{"formula": "Al2SeS", "sg": "R3m", "case": "+2.4% biaxial strain in the (0001) plane", "xc": "PET-OMAD-S+D3(BJ) (machine-learned potential)", "energy relative to the unstrained cell [meV/atom]": 8.776, "mean in-plane stress, positive in tension [GPa]": 2.604}
{"formula": "cubic Ni1 Si2", "sg": "Fm3̄m, #225", "case": "biaxial ε∥ = +2%, (111) plane", "xc": "SevenNet-l3i5 (machine-learned potential)", "energy relative to the unstrained cell [meV/atom]": 4.163, "mean in-plane stress, positive in tension [GPa]": 2.598}
{"formula": "tetragonal Ga1 Nb1 O7 Sr3", "sg": "I4mm, #107", "case": "biaxial ε∥ = +2%, (001) plane", "xc": "DFT-PBEsol", "energy relative to the unstrained cell [meV/atom]": 7.923, "mean in-plane stress, positive in tension [GPa]": 4.800}
{"formula": "cubic Hg2 O7 Pt2", "sg": "Fd3̄m, #227", "case": "uniaxial [001] strain of +2%", "xc": "PET-OMAD-S (machine-learned potential)", "energy relative to the unstrained cell [meV/atom]": 2.764, "uniaxial stress, positive in tension [GPa]": 3.751}
{"formula": "PX-phase PbTiO₃", "case": "biaxial ε∥ = +3.6%, (001) plane", "xc": "DFT (r2SCAN)", "energy relative to the unstrained cell [meV/atom]": 9.097, "mean in-plane stress, positive in tension [GPa]": 2.832}
{"formula": "tetragonal Mo2 O12 Te1 W1", "sg": "P4, #75", "case": "biaxial ε∥ = -2.25%, (100) plane", "xc": "DFT-PBEsol", "energy relative to the unstrained cell [meV/atom]": 13.61, "mean in-plane stress, positive in tension [GPa]": -7.753}
{"formula": "orthorhombic Co1 Fe2 Ni1", "sg": "Pmmm, #47", "case": "biaxial ε∥ = +3%, (100) plane", "xc": "EAM (force field)", "energy relative to the unstrained cell [meV/atom]": 16.79, "mean in-plane stress, positive in tension [GPa]": 7.535}
{"formula": "trigonal B1 Ga1 P1 Sb1", "sg": "P3m1, #156", "case": "biaxial ε∥ = -1.6%, (101̄0) plane", "xc": "PET-MAD-S 1.6 (machine-learned potential)", "energy relative to the unstrained cell [meV/atom]": 6.525, "mean in-plane stress, positive in tension [GPa]": -3.564}
{"formula": "cubic O3 W1", "sg": "Pm3̄m, #221", "case": "uniaxial ε_[111] = +2.4%, ε⊥ = 0", "xc": "DFT-PBE", "energy relative to the unstrained cell [meV/atom]": 7.810, "uniaxial stress, positive in tension [GPa]": 7.539}
{"formula": "Sc2Ge2Se2S3", "sg": "P3m1", "case": "-0.5% biaxial strain in the (0001) plane", "xc": "DFT (LDA)", "energy relative to the unstrained cell [meV/atom]": 0.441, "mean in-plane stress, positive in tension [GPa]": -0.694}
{"formula": "Y2CdP2Br2", "sg": "R3m", "case": "+0.75% biaxial strain in the (0001) plane", "xc": "DFT-PBE", "energy relative to the unstrained cell [meV/atom]": 0.759, "mean in-plane stress, positive in tension [GPa]": 0.600}
{"formula": "D023 HfAl₃", "case": "biaxial ε∥ = +0.75%, (100) plane", "xc": "PET-MAD-S 1.6 (machine-learned potential)", "energy relative to the unstrained cell [meV/atom]": 1.131, "mean in-plane stress, positive in tension [GPa]": 1.478}